{"formula": "(001) Ca5LaCoGe5 surface", "sg": "P2_1/m", "xc": "r2SCAN", "E_surf [J/m2]": 0.51}
{"formula": "KBa4Sr3Bi3Te3", "sg": "R3", "case": "neutral Te vacancy", "xc": "r²SCAN+rVV10", "change in net magnetic moment per vacancy [Bohr magnetons]": 0.00}
{"formula": "CsNaAgSb", "sg": "P-3m1", "xc": "r²SCAN+rVV10", "compression modulus [GPa]": 19}
{"formula": "NaCu9", "sg": "P4/nmm", "xc": "r²SCAN+rVV10", "compression modulus [GPa]": 53}
{"formula": "Cu2AlO2", "sg": "P-3m1", "case": "(10-10) surface", "xc": "r2SCAN", "E_surf [J/m2]": 1.11}
{"formula": "(100) Ag2Cd7S8 surface", "sg": "I-4m2", "xc": "r²SCAN+rVV10", "E_surf [J/m2]": 0.54}
{"formula": "V17Si40", "sg": "C222", "xc": "r2SCAN", "mean atomic volume [Å³ per atom]": 12.8}
{"formula": "GaClF2", "sg": "P-1", "xc": "HSE06+D3", "heat of formation [eV/atom]": -2.27}
{"formula": "CaNiSb", "sg": "F-43m", "xc": "r2SCAN", "compression modulus [GPa]": 71}
{"formula": "trechmannite (AgAsS2)", "xc": "r2SCAN", "compression modulus [GPa]": 32}
{"formula": "La12CoNi9Ir2Al12", "sg": "Pm", "xc": "r²SCAN+rVV10", "modulus of elasticity in shear [GPa]": 33, "Young's modulus (Y) [GPa]": 87}
{"formula": "Y5Zr3N8", "sg": "R-3m", "case": "(01-12) surface", "xc": "r²SCAN+rVV10", "E_surf [J/m2]": 1.55}
{"formula": "La4Bi2MgO4", "sg": "Cmce", "xc": "HSE06", "calculated min. direct gap [eV]": 0.84}
{"formula": "(0001) LuAgS2 surface", "sg": "R-3m", "xc": "r2SCAN", "remark": "may be polar", "E_surf [J/m2]": 1.36}
{"formula": "Na2Sb2HTe2O12F", "sg": "Imm2", "xc": "HSEsol", "net spin moment [Bohr magnetons per atom]": 0.00}
{"formula": "Ta3Ir4Al2Sb3", "sg": "P4/mmm", "xc": "r²SCAN+rVV10", "largest site-resolved magnetic moment [Bohr magnetons]": 0.50, "saturation magnetic polarisation Js [T]": 0.00, "unsigned degree of spin polarisation at EF [%]": 0.00, "energy of the lowest non-ferromagnetic order relative to the ferromagnetic state [meV per magnetic atom]": -17}
{"formula": "Cd(OH)F", "sg": "Pnma", "xc": "HSE06+D3", "net spin moment [Bohr magnetons per atom]": 0.00}
{"formula": "AuPO4", "sg": "P4/n", "xc": "HSE06", "calculated min. direct gap [eV]": 3.54}
{"formula": "AlNbO3", "sg": "P-6m2", "case": "(10-12) surface", "xc": "r2SCAN", "remark": "may be polar", "E_surf [J/m2]": 2.23}
{"formula": "HfBe2", "sg": "P6/mmm", "xc": "r2SCAN", "heat of formation [eV/atom]": -0.20}
{"formula": "ordered Mg0.5Zn0.5O", "sg": "Cmmm", "xc": "DD-r²SCANH with spin-orbit coupling", "calculated band gap [eV]": 5.33, "experiment": "Mg0.5Zn0.5O (alloy): band gap = 4.5 eV (film, metastable solid solution)"}
{"formula": "WAl12", "sg": "Im-3", "xc": "PBEsol", "compression modulus [GPa]": 97}
{"formula": "Ni11Fe2O14", "sg": "P-1", "xc": "HSE06", "net spin moment [Bohr magnetons per atom]": 0.30}
{"formula": "(0001) LuTa4Re3Os2 surface", "sg": "R-3m", "xc": "r2SCAN", "E_surf [J/m2]": 2.55}